Computed values

At the r2SCAN+rVV10 shifted to the HSE06 gap level, monoclinic AuHgTlS<sub>2</sub> (P2/c) shows a calculated offset of the absorption onset above the band gap of 0.66 eV, a direct-transition absorption onset at α = 10 × 10⁴ cm⁻¹ of 2.37 eV, a direct optical absorption coefficient α at λ = 589 nm of 6.0 per μm and a theoretical maximum power conversion efficiency of a 0.5 μm thick solar cell from direct absorption of 14.7 %.

At the r2SCAN+rVV10 level, trigonal BiPbLiCl<sub>6</sub> (P-31c) shows a zz component of the Bi electric-field-gradient tensor in its principal axis system of 3.07 ×10²¹ V/m², an electric field gradient asymmetry η at the bismuth nucleus of 0.00, an absolute value of the nuclear quadrupole coupling constant of bismuth of 31.3 MHz, a highest NQR transition frequency for Bi of 5.22 MHz, a zz component of the Cl electric-field-gradient tensor in its principal axis system of 9.36 ×10²¹ V/m² and an electric field gradient asymmetry η at the chlorine nucleus of 0.75.

At the r²SCAN level, hexagonal Zn<sub>3</sub>Pt<sub>2</sub>Ge<sub>2</sub> (P6<sub>3</sub>/mmc) shows a mean atoms-in-molecules (AIM) charge on Pt of -1.10 e, a mean atoms-in-molecules (AIM) charge on Zn of 0.48 e and a mean atoms-in-molecules (AIM) charge on Ge of 0.38 e.

According to r²SCAN, orthorhombic FeCr<sub>5</sub>V<sub>6</sub> (Immm) has a second-order elastic constant C<sub>44</sub> of 45.0 GPa, a second-order elastic constant C<sub>55</sub> of 106 GPa and a second-order elastic constant C<sub>66</sub> of 42.4 GPa.

At the r²SCAN level, orthorhombic InNi<sub>2</sub>Nd (Pmma) shows an abs. cross section per particle volume (small sphere in water, 400–700 nm) of 18 μm²/μm³ and an abs. cross section per particle volume (small sphere in water, 700–1350 nm) of 5.4 μm²/μm³.

At the r²SCAN level, cubic SnInNi (F-43m) shows a CIE L* of 83, an a* value of -10, a color parameter b* of -2 and a metric chroma C*<sub>ab</sub> of 10.

At the r²SCAN level, orthorhombic NbSc<sub>2</sub>N<sub>3</sub> (Pnma) shows a bare Drude plasma energy of 5.36 eV, a lowest principal unscreened plasma frequency of 3.89 eV, an energy of the lowest plasmon mode of 2.35 eV, a photon-energy span of the clear window above the plasmon of 0.01 eV, a negative of the ratio of the real to the imaginary part of the permittivity at 633 nm of 2.0 and a total solar absorptance of an opaque surface of 35 %.

According to r2SCAN+rVV10, orthorhombic Ca<sub>6</sub>P<sub>3</sub>O (Cmc2<sub>1</sub>) has a ⟨V<sub>Bader</sub>⟩(Ca) of 15.8 Å3, a ⟨V<sub>Bader</sub>⟩(P) of 46.4 Å3 and a ⟨V<sub>Bader</sub>⟩(O) of 21.4 Å3.

According to r²SCAN, PtAgZn4 (C2/m) has a second-order elastic constant C<sub>46</sub> of -8.3 GPa.

According to r²SCAN, orthorhombic AuAs<sub>3</sub> (Pmm2) has an E<sub>f</sub> of 0.1 eV/atom.

At the r²SCAN level, orthorhombic AlPt<sub>3</sub>Ti<sub>2</sub> (Cmmm) shows a second-order elastic constant C<sub>11</sub> of 243 GPa, a second-order elastic constant C<sub>12</sub> of 141 GPa, a second-order elastic constant C<sub>13</sub> of 195 GPa, a second-order elastic constant C<sub>22</sub> of 245 GPa, a second-order elastic constant C<sub>23</sub> of 194 GPa and a second-order elastic constant C<sub>33</sub> of 274 GPa.

At the r²SCAN level, monoclinic AuPd<sub>5</sub>Sc<sub>4</sub> (C2/m) shows a Sc 3d orbital occupancy per atom of 1.7, a centre of gravity of the occupied Sc 3d states with respect to the Fermi energy of -2.65 eV, a Pd 4d orbital occupancy per atom of 9.3, a centre of gravity of the occupied Pd 4d states with respect to the Fermi energy of -3.49 eV, an Au 5d orbital occupancy per atom of 9.6 and a centre of gravity of the occupied Au 5d states with respect to the Fermi energy of -5.39 eV.

According to HSE, tetragonal Bi<sub>2</sub>InY (P4/mmm) has a calculated band gap in the presence of spin-orbit coupling of 0.00 eV.

At the GW (G₀W₀@r2SCAN) level, murdochite-type MnNi<sub>6</sub>O<sub>8</sub> shows a calculated smallest valence-to-conduction band separation at the same k-point of 2.90 eV, a calculated band gap in the presence of spin-orbit coupling of 2.83 eV, an energy separation between the spin-up and spin-down valence band maxima of 0.04 eV, an absolute energy difference between the majority- and minority-spin CBMs of 0.43 eV, a Z<sub>VBM</sub> of 0.68 and a QP renormalization factor Z<sub>CBM</sub> of 0.70.

According to r2SCAN+U, cubic V<sub>2</sub>Cr<sub>2</sub>OF<sub>6</sub> (Fd-3m) has a ρ of 4.28 g/cm3.

At the r²SCAN level, tetragonal SnCoRh<sub>2</sub> (I4/mmm) shows a d<sub>NN</sub>(Rh–Co) of 2.67 angstrom and a d<sub>NN</sub>(Rh–Sn) of 2.67 angstrom.